Simulation summary

The (110) face of tetragonal ordered MgS0.5Se0.5 (No. 123) (10.6 Å thin film) was studied in LDA, where its EA equals 3.3 eV.
A Ti_{Y} center in rhombohedral AlYO3 (No. 155) (12.5% Ti doping) was studied in PBEsol, where its calculated max. energy gap near EF equals 3.172 eV and its calculated energy gap between occupied and unoccupied states equals 0.569 eV.